DFT results

1. AgCsF5 (space group P4/nmm): r2SCAN+rVV10 E_form -1.70 eV/atom
2. AlMgPTe (space group P3m1): r²SCAN E_form -0.71 eV/atom
3. PtSiZr (space group P63mc): r²SCAN E_form -1.13 eV/atom
4. ordered Cs2SbBr1.5Cl4.5 (space group R3m): HSEsol E_form -1.42 eV/atom